Simulation summary

Sr3Cu4Si4 (Immm) by r2SCAN -> interband contribution to ε2 at 0.5 eV 46, interband contribution to ε2 at 0.75 eV 25, interband contribution to ε2 at 1 eV 29, interband contribution to ε2 at 1.25 eV 17, interband contribution to ε2 at 1.5 eV 14, interband contribution to ε2 at 2 eV 8.9
Ir5Zn2GaB2 (P4/mbm, #127) by r2SCAN -> interband contribution to ε2 at 0.5 eV 42, interband contribution to ε2 at 0.75 eV 29, interband contribution to ε2 at 1 eV 27, interband contribution to ε2 at 1.25 eV 18, interband contribution to ε2 at 1.5 eV 17, interband contribution to ε2 at 2 eV 14
La3Co2Al3 (C2/m, #12) by r2SCAN -> interband contribution to ε2 at 3 eV 15, interband contribution to ε2 at 5 eV 7.2
Ca2PtP2 (C2/m, #12) by r2SCAN -> interband contribution to ε2 at 0.5 eV 3.8, interband contribution to ε2 at 0.75 eV 5.3, interband contribution to ε2 at 1 eV 10, interband contribution to ε2 at 1.25 eV 9.1, interband contribution to ε2 at 1.5 eV 11, interband contribution to ε2 at 2 eV 10